DFT results

As substituting for O (site 1 of 2) in BaZrO3 [I4/mcm] (1 in 18) was studied in LAK, where its calculated gap between filled and empty levels equals 1.001 eV.
A neutral silver-on-sodium antisite defect (Ag_{Na}) in NaAgSe [P4/nmm, No. 129] (24-atom supercell) was studied in LDA, where its calculated gap between filled and empty levels equals 0.000 eV.
Within LDA, a neutral phosphorus-on-aluminum antisite defect (P_{Al}) (site 3 of 6) in ordered AlP0.5As0.5 [P3m1, No. 156] (48-atom supercell) is found to have a calculated gap between filled and empty levels of 0.124 eV.
Within HSE06+D3(BJ), a neutral vacancy on the aluminum sublattice (V_{Al}) in Ga2AlN3 [P63mc, No. 186] (48-atom supercell) is found to have a calculated gap between filled and empty levels of 1.294 eV, a net spin moment of the cell of 3 μB and a largest spin moment on one atom of 0.617 μB.
Within HSE06, Ga5AlP3Sb3 [P3m1, No. 156] (remark: doubtful: the step to a band edge, which was taken from another method's bands, may not hold here) is found to have a calculated gap between filled and empty levels of 0.000 eV.
Br substituting for Se in MoSeTe [P-6m2] (1 in 8) was studied in r²SCAN, where its calculated gap between filled and empty levels equals 0.223 eV.
CrMnO4 [P21/m, No. 11] was studied in WC, where its calculated gap between filled and empty levels equals 0.000 eV.
zinc-blende HfC [F-43m] was studied in AM05, where its calculated gap between filled and empty levels equals 0.184 eV.
A carbon dopant on a nitrogen site (C_{N}) (next to 1 Ge and 2 Si) in ordered Ge0.5Si2.5N4 [I-4, No. 82] (1 out of 16) was studied in PBE0@PBE, where its calculated gap between filled and empty levels equals 2.980 eV, its net spin moment of the cell equals 1 μB and its largest spin moment on one atom equals 0.228 μB.
A neutral gallium-on-tellurium antisite defect (Ga_{Te}) (site 2 of 3) in ordered GaTe0.75Se0.25 [P3m1, No. 156] (32-atom supercell) was studied in vdW-DF (remark: doubtful: the moment doesn't fit the electron count, so bands are partly filled on this k-mesh), where its calculated gap between filled and empty levels equals 0.000 eV.
A neutral vacancy on the tellurium sublattice (V_{Te}) (next to 4 Bi, 1 In and 1 Sb) in a sheet of Bi2InSbTe6 (20-atom supercell) was studied in PBEsol, where its calculated gap between filled and empty levels equals 0.000 eV.
Within LDA, a neutral native germanium interstitial (Ge_{i}) in ordered Si0.5Ge0.5 [P3m1, No. 156] (+1.5% biaxial strain in the (0001) plane (cubic {111}), 24-atom supercell) is found to have a calculated gap between filled and empty levels of 0.000 eV.